Simulation summary

* Ca2AgAl7 [#115]: DFT (r2SCAN) density of states N(E) averaged over approximately EF ± 0.4 eV 0.234 states/eV per atom
* Mn2Fe4CoNi4Pd [Pmm2]: DFT-PBEsol density of states N(E) averaged over approximately EF ± 0.4 eV 1.127 states/eV per atom, spin polarization around the Fermi energy 2.56 %, maximum atom-resolved spin moment 2.970 μB, energy relative to the composition-weighted average of Mn2Fe4CoNi5 and Mn2Fe4CoPd5 in their Pmm2 forms 17.93 meV atom⁻¹